Task: estimate the r²SCAN ΔSCF on r²SCAN+rVV10 geometries result for an F atom (bonded to 3 Hf of the surface) of reacted F2 (split into 2 × F (on Hf)) on fluorinated monoclinic HfO2(001), with 7.6 bridging F per nm² (coverage 0.95 per nm²) (remark: its lab check passed, but had no case like this; one of several forms of this termination; the surface is metastable, as it has a lower form; other products may be lower).
Answer: core-level F 1s binding energy (from the vacuum level of the adsorbate-free surface, calibrated to one measured line) 691.54 eV